Computed values

| Compound | Case | Functional | Remark | in-plane surface stress τ in the direction of the 5.09 Å cell vector (positive in tension) [N/m] | Surface stress τ transverse to the 5.09 Å unit-cell edge (τ > 0 tensile) [N/m] | Magnitude of the surface shear stress along the 5.09 Å cell edge [N/m] |
|---|---|---|---|---|---|---|
| a free-standing (011) film of 8 cation layers cut from monoclinic (P21/c) HfO2 | with 1 × (O replaced by NH) on each face per 37 Å² cell | r2SCAN+rVV10 | not checked against measurements | -1.06 | 2.51 | 0.84 |